Compound; Symmetry; Case; Theory; Remark; Surface energy [J/m²]
LaRhNiSnAs (100) surface; #129; 4.3 Å thick film; r2SCAN meta-GGA; -; 1.02
TaMo (110) surface; #47; 11.7 Å thick film; DFT (PBEsol); -; 3.25
Ta5Sn (010) surface; #65; 6.8 Å thick film; r2SCAN meta-GGA; -; 3.23
Zr2CuSi4 (001) surface; #63; 7.3 Å thick film; DFT (PBEsol); -; 1.98
hexagonal LaH3O3 (0001) surface; #176; 9.5 Å thick film; HSE06 hybrid DFT; -; 0.57
PtAuAg2 (11-20) surface; #166; 8.4 Å thick film; optB88-vdW; doubtful: it includes the strain energy of another functional's geometry; 1.57
BaAg5Ga2 (010) surface; #71; 3.8 Å thick film; r2SCAN meta-GGA; -; 0.82
CsMgTlTe2; C2/m; (010) surface, 7.0 Å film; r2SCAN meta-GGA; doubtful: it includes the strain energy of another functional's geometry; 0.27
ordered Mg0.8Zn0.2Y (101) surface; #123; 10.8 Å thick film; SevenNet-0 (machine-learned potential); -; 0.76
SrNiSi3 (100) surface; #107; 8.3 Å thick film; DFT (PBEsol); -; 1.09
ZrNi2In5; I4/mmm; (100) surface, 6.5 Å film; DFT-LDA; doubtful: it includes the strain energy of another functional's geometry; 1.38
IrSbS (100) surface; #29; 9.0 Å thick film; r2SCAN meta-GGA; -; 1.26